Computed values

We ran transition-state theory on ωB97M-V//r2SCAN+rVV10 with a CCSD(T) cluster correction on the reaction O-SiHCl2* + NH3 → O-SiHCl(NH2)* + HCl (co-reactant's ligand exchange; following O-H* + SiHCl3 → O-SiHCl2* + HCl; the grafted Si is bonded to one O of the surface) on hydroxylated α-cristobalite SiO2(101) with 4.9 single silanols per nm² (1.63 nm² cell) (remark: r2SCAN+rVV10 missed its lab check on barriers; the products lie above the transition state) and found that its log k (base 10, s⁻¹) referenced to the adsorbed state, T = 300 °C is 7.8 and its log k (base 10, s⁻¹) referenced to the adsorbed state, T = 400 °C is 8.4.

When a surface O atom (bonded to 3 Hf, and to Si of the adsorbate; 1.2 Å below the adsorbate-free surface's top heavy atom) beside intact adsorbed Si2H6 on surface-hydroxylated m-HfO2(-111) (2.3 OH_t and 2.3 OH_br per nm²) (coverage 0.76 per nm²) is calculated with HSE06 ΔSCF on r2SCAN+rVV10 geometries (remark: its lab check passed, but had no case like this), the O 1s core ionization energy (relative to the vacuum level of the surface with no adsorbate, calibrated using one experimental peak) is 536.03 eV and the O 1s BE shift from the substrate signal is 0.84 eV.

When carbon replacing nitrogen paired with hydrogen at an interstitial site (C(N)–H(i)) in AlN (charge 0, Cs symmetry) is calculated with PBEsol at r2SCAN's lattice, the d(C–H) at the defect is 1.110 Å.

When interstitial H near the interface of nitrided SiO2 on the polar faces of 4H-SiC (1.9 Å into the amorphous SiO2 from interface 1, the Si face, (0001), of 4H-SiC against nitrided SiO2, bonded to 1 N at charge +1, bonded to 1 Si at charge -1) is calculated with TASK (remark: one site in one model; the same calculation in HSE06 missed its lab check), the +1/-1 CTL referenced to the 4H-SiC VBM is 1.89 eV.

We ran HISS on tungsten replacing zirconium (WZr) in monoclinic ZrO2 (net spin 2 μB at charge 0 and 3 μB at charge -1) (remark: such values missed their lab check) and found that its E(q = 0, Req of q = -1) − E(q = 0, Req of q = 0) is 1.42 eV, its S (q = 0, from the q = -1 geometry) is 37, its effective phonon energy ħΩ in charge state 0, along the 0/-1 configuration coordinate is 34 meV and its effective phonon energy ħΩ in charge state -1, along the 0/-1 configuration coordinate is 27 meV.

We ran GGA-PBEsol on random vacancies on the Cu sublattice of CuAl2 in I4/mcm, #140 (11.9 per 100 lattice sites, or 36% of the Cu sites) (remark: a cell changed shape, which a film might not allow) and found that its electronic density of states at the Fermi energy, N(EF) is 0.40 states/(eV atom).

When Mg_Ir at the unstable stacking fault along the 1/6[11-2] slip path on (111) in Ir in Fm-3m, #225 is calculated with r2SCAN meta-GGA, the Bader charge on Mg at the site closest to the fault plane is 1.64 e, the d_min(Mg–X) at the site nearest the fault plane, X = any neighboring atom is 2.686 Å, the Bader charge of Mg far from the fault is 1.64 e, the nearest-neighbor distance of Mg far from the fault is 2.721 Å and the relaxation volume far from the fault is 0.6 Å3.

We ran CCSD(T)//ωB97X-D3(BJ) on gaseous CoH2 (name: cobalt dihydride) (remark: not checked against measurements; lacks the spin-orbit correction) and found that its first vertical ionization energy is 10.06 eV.

When Co substituting for Si at the coincidence interface of B20 CoSi(001) with Ru(0001) (one antisite atom per 0.96 nm², matched at 5:15 surface cells, rotated by 11.6°, Ru strained by 2.5% and -1.4%) is calculated with r2SCAN meta-GGA (remark: not checked against measurements; an idealized interface, with no sites tried inside the Ru; the host has moments that may be an artifact; the interface was relaxed in a higher electronic state; the conductor would break within itself first), the antisite segregation energy to the free CoSi fracture surface relative to a substitutional site in bulk CoSi (negative if bound) is -0.40 eV.

We ran transition-state theory on CCSD(T)//PBE0-D3(BJ) on the gas-phase reaction GaCl2(NiPr2) → GaCl2(NHiPr) + propene (remark: not checked against measurements) and found that its log10[k∞(200 °C)/s⁻¹] is -19.2, its log10[k∞(300 °C)/s⁻¹] is -13.5 and its log10[k∞(400 °C)/s⁻¹] is -9.4.

When an O atom (bonded to 3 In at 2.06 to 2.15 Å) in indium zinc oxide (amorphous, 2 In per 1 Zn) (defect-free, quenched sample 1) is calculated with LAK on r2SCAN geometries (remark: such values missed their lab check; a learned potential made the glass), the electric quadrupole coupling constant C_Q of the O-17 nucleus is 4.56 MHz.

When the reaction O-[C3H9Si]* + MoO2Cl2 → O-MoOCl2(O[C3H9Si])* at a full inhibitor layer of (dimethylamino)trimethylsilane (bound by SiMe3(NMe2) + H* → SiC3H9* + C2H7N; 2.0 per nm²), less one molecule per cell, on beta-Si3N4 (0001) with 6.0 OH and 6.0 NH groups per nm² (1.50 nm² cell, gas at 10 Pa) is calculated with transition-state theory on rev-vdW-DF2//r2SCAN+rVV10 (remark: not checked against measurements; an unconfirmed saddle; the slab has a lower form; with estimated vibrations), the log10 of the site-normalised net rate (s⁻¹) at 250 °C, parallel reactions not considered is -19.1, the log10 of the site-normalised net rate (s⁻¹) at 400 °C, parallel reactions not considered is -14.8 and the log10 of the site-normalised net rate (s⁻¹) at 550 °C, parallel reactions not considered is -12.1.